DFT results

Within HSE06, monoclinic HgPdO₂ in P2₁/c, monoclinic is found to have a calculated least direct gap of 2.64 eV.
Within HSE06, orthorhombic BaMg₂O₃ in Immm, orthorhombic is found to have a calculated least direct gap of 4.93 eV and a calculated band gap with spin-orbit coupling of 4.71 eV.
Ca2Nd2Mn2O9 in P21/c was studied in HSE06 (remark: 4f levels left out), where its calculated least direct gap equals 3.99 eV.
orthorhombic Sc₂Te₂Se in Fddd, orthorhombic was studied in HSE06, where its calculated least direct gap equals 0.84 eV.